First-principles data

AlB2-type TaB2 (P6/mmm), V substituting for Ta, 1 in 8
functional: DFT-LDA
density of states within about 0.4 eV of the Fermi level: 0.327 states/eV per atom